* CdHf(BO3)2 [#148]: DFT-r2SCAN volume 10.9 Å^3/atom